Simulation summary

TiNbN2 (P3m1) by SevenNet-l3i5 (machine-learned potential) (remark: without LO-TO splitting) → highest-frequency Γ mode without LO–TO splitting 526 cm⁻¹
AlSnN2Br (I-4m2) by PBEsol (remark: without LO-TO splitting) → highest-frequency Γ mode without LO–TO splitting 826 cm⁻¹
Ga4AlSb5 (#44) by PBE (remark: without LO-TO splitting) → highest-frequency Γ mode without LO–TO splitting 306 cm⁻¹
ZnSnPAs (Cc) by PBE (remark: without LO-TO splitting) → highest-frequency Γ mode without LO–TO splitting 318 cm⁻¹
BiSbSe3 (R3m) by PET-OMat-S+D3(BJ) (machine-learned potential) (remark: without LO-TO splitting) → highest-frequency Γ mode without LO–TO splitting 196 cm⁻¹
Ni2GeSi (#11) by PBEsol (remark: without LO-TO splitting) → highest-frequency Γ mode without LO–TO splitting 390 cm⁻¹
GaAlPSb (#160) by PET-OMat-S (machine-learned potential) (remark: without LO-TO splitting) → highest-frequency Γ mode without LO–TO splitting 408 cm⁻¹
CoVP2 (#194) by MACE-MPA-0 (machine-learned potential) (remark: without LO-TO splitting) → highest-frequency Γ mode without LO–TO splitting 365 cm⁻¹
titanium orthosilicate (TiSiO4) (#65) by PBE (remark: without LO-TO splitting) → highest-frequency Γ mode without LO–TO splitting 832 cm⁻¹
Mo2Co (#140) by EAM (force field) (remark: without LO-TO splitting) → highest-frequency Γ mode without LO–TO splitting 347 cm⁻¹
WMnAs (#129) by MACE-MPA-0 (machine-learned potential) (remark: without LO-TO splitting) → highest-frequency Γ mode without LO–TO splitting 294 cm⁻¹
NbVN2 (#156) by PET-OMat-S (machine-learned potential) (remark: without LO-TO splitting) → highest-frequency Γ mode without LO–TO splitting 571 cm⁻¹